Task: estimate the DFT (r2SCAN) result for rhombohedral Sc2LaAl9 (R-3m).
Answer: formation energy -0.41 eV/atom

Q: What does SevenNet-l3i5 (machine-learned potential) give for CsIn4I5 (I4/m)?
A: The formation energy is -0.80 eV/atom.

Task: estimate the hybrid DFT (HSE06) result for tetragonal Ag2LiAsSe4 (I-4).
Answer: formation energy -0.38 eV/atom

Task: estimate the DFT-LDA result for orthorhombic Hf2RuN3 (Immm) (remark: doubtful: it includes the strain energy of another functional's geometry).
Answer: formation energy -1.42 eV/atom

Q: What does DFT (r2SCAN) give for rhombohedral In3Sn2PbSb3 (R3)?
A: The formation energy is -0.03 eV/atom.

Task: estimate the r2SCAN+D3(BJ)-ATM+SOC result for RhCu2In (P4/mmm).
Answer: formation energy -0.19 eV/atom

Task: estimate the hybrid DFT (HSE06) result for tetragonal Nb3Ru4Cu (I4/mmm).
Answer: formation energy -0.41 eV/atom

Task: estimate the vdW-DF3-opt1 result for rhombohedral GeSc2Te4 (R3m) (remark: doubtful: it includes the strain energy of another functional's geometry).
Answer: formation energy -0.87 eV/atom

Q: What does r2SCAN+SOC give for monoclinic AgPt5 (C2/m)?
A: The formation energy is 0.00 eV/atom.

Task: estimate the optB88-vdW result for orthorhombic PbSn3Se4 (Cmmm).
Answer: formation energy -0.51 eV/atom

Q: What does MACE-MPA-0 (machine-learned potential) give for orthorhombic Sn3CdO4 (Amm2) (remark: doubtful: it includes the strain energy of another functional's geometry)?
A: The formation energy is -1.26 eV/atom.

Q: What does hybrid DFT (HSE06) give for tetragonal Hf2SiP3 (P-4m2) (remark: doubtful: it includes the strain energy of another functional's geometry)?
A: The formation energy is -0.94 eV/atom.

Task: estimate the MACE-MPA-0 (machine-learned potential) result for tetragonal lead indium tantalate (P4/mmm).
Answer: formation energy -1.95 eV/atom

Q: What does DFT (PBEsol) give for hexagonal La3CdAl3Ge2 (P-62m)?
A: The formation energy is -0.57 eV/atom.

Q: What does DFT (r2SCAN) give for rhombohedral copper thiogallate (R-3m)?
A: The formation energy is -0.50 eV/atom.

Task: estimate the hybrid DFT (HSE06) result for trigonal Al3PSb2 (P3m1).
Answer: formation energy -0.36 eV/atom